Simulation summary

At the RPBE level, atomic O adsorbed on bare TiN(100) (coverage 0.86 per nm²) (remark: a bond of the surface opens) shows a shortest interfacial O-Ti bond, adsorbate O to substrate Ti of 1.65 Å.